First-principles data

With SCAN+rVV10, we obtain for tetragonal ordered Zr2Ge0.5Si0.5 [I422, tetragonal] a computed E_gap of 0.00 eV.
With GAM, we obtain for hexagonal ZrSiO4 [P63mc, hexagonal] a formation energy per atom of -2.75 eV atom⁻¹. In the lab, ZrSiO4 (zircon, I41/amd) shows a formation enthalpy of -2023.8 kJ/mol (298 K).